{"formula": "triclinic Sc3Zr4N8(1-12)", "sg": "P-1, No. 2", "xc": "r2SCAN meta-GGA", "work function [eV]": 2.7}